## Mo4S3Se2Te3 [P3m1]
SCAN+rVV10 results
volume: 21.2 Å³ per atom

## HfCu₂Se₃ [P2₁/m]
PBEsol results
density: 7.406 g/cm³
mean distance to the nearest neighbour: 2.411 Å
lattice constant a: 6.256 Å
lattice constant b: 3.764 Å
lattice constant c: 10.34 Å
β of the conventional cell: 92.02 °

## Pt₂Ta [Immm], P = 6 GPa
r²SCAN results
lowest optical phonon at the zone centre (negative if imaginary): 112.8 cm⁻¹

## Mo2SnS6 [P-3m1], on the lattice of Hf2SnS6
LDA results
calculated band gap: 0.00 eV

## Ca₂SrBaAs₂O [I4mm]
MACE-MPA-0 (machine-learned potential) results
lowest optical phonon at the zone centre (negative if imaginary): 67.43 cm⁻¹

## SnZrS₂Te₂ [P3m1]
HISS results
density of states within about 0.2 eV of the Fermi level: 0.153 states/eV per atom

## ZnFe₂MnN [P4/mmm], -1% isotropic strain within the (110) plane
r²SCAN results
lattice constant a: 3.766 Å
lattice constant c: 3.977 Å
density: 7.242 g/cm³
mean distance to the nearest neighbour: 2.055 Å
shortest distance from N to its first shell of neighbours: 1.883 Å
longest distance from N to its first shell of neighbours: 1.989 Å

## Zn₃HgMgS₅ [R3m]
r²SCAN results
volume: 21.4 Å³ per atom